## α-quartz SiO2 in P3221, No. 154, N_O-H_i pair, spin magnetic moments of 1 and 0 μB in charge states -1 and -2, respectively, metastable in charge state -2
HSE06 hybrid DFT results
remark: one charge is never the lowest (negative U); the pair isn't bound at some charges; one vibration describes it poorly; from an extrapolated curve; such values missed their lab check
Huang–Rhys factor in charge state -2, starting from the geometry of charge state -1: 63

## hexagonal GaN, Be_Ga-Ca_Ga pair, μ_tot(q = 0) = 0 μB, μ_tot(q = -1) = 1 μB
HSE06 hybrid DFT results
remark: one vibration describes it poorly; from an extrapolated curve; such values missed their lab check
Huang–Rhys factor in charge state 0, starting from the geometry of charge state -1: 26
Huang–Rhys factor in charge state -1, starting from the geometry of charge state 0: 61